First-principles data

1T-tin(IV) selenide was studied in a thermal average over PBEsol's bands (fitted to HSE06's), where its electrons' conductivity mass on HSE06's bands equals 0.347 mₑ.